Simulation summary

According to DFT (PBEsol), FeCo5Pd [R3m] (-0.8% uniaxial strain along [11-20]) has an average lateral strain of 0.240 %. At the r2SCAN meta-GGA level, Nb7Ni [R-3m] (+0.5% uniaxial strain along [11-20]) shows an average lateral strain of -0.181 %.